DFT results

vdW-DF3-opt2 gives ordered Zn0.25Cd0.5Hg0.25S0.75Se0.25 (Pm, #6) a mixing energy relative to Cd3HgS3Se and Zn3HgS3Se in the Pm structure of 9.195 meV/atom.